Calculated properties

Formula; Case; Method; Remark; Energy of the -1/-2 transition level relative to the valence-band edge of InP [eV]; Energy of the -1/-3 transition level relative to the valence-band edge of InP [eV]; Energy of the -2/-3 transition level relative to the valence-band edge of InP [eV]
In vacancy near the interface of Al2O3 on In-terminated InP(001); at 1.2 Å into InP off interface 1, the cation-terminated InP (001) upper face bordering Al2O3, with bonds to 2 O and 2 P; HISS; "one site in one model; one charge is only metastable; the same calculation in HSE06 missed its lab check"; 1.78; 1.85; 1.93